DD-RSH-CAM+SOC run on orthorhombic Sr₂ThS₄ [Cmmm] finished: calculated bandgap = 4.29 eV